| formula | space group | functional | remark | magnetization M [Bohr magnetons per atom] |
|---|---|---|---|---|
| Cs2SrFeZr2F14 | Amm2, no. 38 | r²SCAN+U | the magnetic order is undecided | 0.20 |
| titanium monocarbide (TiC) | Pm-3m, no. 221 | GGA-PBE | - | 0.20 |
| Co3O(SeO4)(OH)4 | P1 | r²SCAN+U | - | 0.00 |
| intermetallic LaCo2Ga2 | I4/mmm, no. 139 | r2SCAN meta-GGA | - | 0.00 |
| BaInHO2 | P4/mmm, no. 123 | r2SCAN meta-GGA | - | 0.00 |
| cesium lithium molybdenum phosphide CsLiMoP2 | I-4m2, no. 119 | HSE06 hybrid DFT | - | 0.30 |
| rubidium lead lutetium telluride RbPbLu4Te4 | R-3m, no. 166 | r2SCAN meta-GGA | - | 0.00 |
| sodium gold silicide NaAu3Si2 | P6/mmm, no. 191 | GGA-PBE | - | 0.00 |
| LiYZrO4 | Pca21 | r2SCAN meta-GGA | - | 0.00 |
| thallium bismuth copper telluride TlBi2CuTe4 | Cmc21, no. 36 | r²SCAN+rVV10 | - | 0.00 |
| calcium gold silicide CaAuSi | Imm2, no. 44 | GGA-PBE | - | 0.00 |
| strontium dichromate (SrCr2O7) | P42/nmc, no. 137 | r2SCAN meta-GGA | - | 0.00 |
| CaBe2As2 | P-3m1 | GGA-PBE | - | 0.00 |
| magnesium zinc beryllium selenide MgZn2Be2Se5 | P1, no. 1 | r²SCANh | - | 0.00 |
| NdSiTe3 | R-3, no. 148 | GGA-PBE | 4f moments left out | 0.00 |
| Tl4HgTe3 | I4/mcm | r²SCAN+rVV10 | - | 0.00 |
| intermetallic PrAuBi2 | P4/nmm, no. 129 | r²SCAN+rVV10 | 4f moments left out | 0.00 |
| Eu3AsBr3 | Pm-3m, no. 221 | r²SCAN+rVV10 | - | 3.00 |
| RbTlPb2Se6 | P1 | r2SCAN meta-GGA | - | 0.00 |
| C2H3O2Br | P21, no. 4 | r²SCAN+D4 | - | 0.00 |
| Sr(N3)Br | P21/m, no. 11 | HSE06 hybrid DFT | - | 0.00 |
| intermetallic CaCu4Al8 | I4/mmm, no. 139 | r2SCAN meta-GGA | - | 0.00 |
| potassium silver zinc telluride KAgZnTe2 | I-4m2, no. 119 | r²SCAN+rVV10 | - | 0.00 |
| NdRu2BeGa2 | P4/mmm | GGA-PBE | 4f moments left out | 0.00 |